[PET-MAD-S 1.6 (machine-learned potential)] K2SF6 in Fm-3m, no. 225: enthalpy of formation = -2.3 eV per atom
[PBEsol] Ca2CuInS4 in I-42m, no. 121: enthalpy of formation = -1.2 eV per atom
[PET-OMAD-S (machine-learned potential)] Ga4As3Bi in Amm2, no. 38: enthalpy of formation = -0.2 eV per atom
[LDA] Ag2ZnSiSe4 in I-4, no. 82: enthalpy of formation = -0.3 eV per atom
[AM05] Sr2Sn4Sb3As in Cm, no. 8: enthalpy of formation = -0.5 eV per atom
[r2SCAN] Al3SiCN3 in Pm, no. 6: enthalpy of formation = -1.3 eV per atom
[PBEsol] Sc6Al2CN in Fm-3m, no. 225: enthalpy of formation = -0.9 eV per atom
[TM] BaTa2F6 in P-31m, no. 162: enthalpy of formation = -2.7 eV per atom
[r2SCAN+SOC] Y2GaSi2 in P4/mbm, no. 127: enthalpy of formation = -0.7 eV per atom
[PBEsol] LiTaN2 in I-42d, no. 122: enthalpy of formation = -1.0 eV per atom
[r2SCAN+rVV10] Co2NiAl3 in P4/mmm, no. 123 (remark: doubtful: it includes the strain energy of another functional's geometry): enthalpy of formation = -0.6 eV per atom
[PBEsol] CaAuAs in P63mc, no. 186: enthalpy of formation = -0.9 eV per atom
[HSE06] Sn2C3Si3 in Cmm2: enthalpy of formation = 0.8 eV per atom
[HSE06] LiHF in C2/m, no. 12 (remark: doubtful: it includes the strain energy of another functional's geometry): enthalpy of formation = -2.0 eV per atom
[AM05] Zr3ScAg4 in I4mm (remark: doubtful: it includes the strain energy of another functional's geometry): enthalpy of formation = -0.2 eV per atom
[HSE06] CrSn2 in P6222, no. 180 (remark: not the ground state): enthalpy of formation = 0.2 eV per atom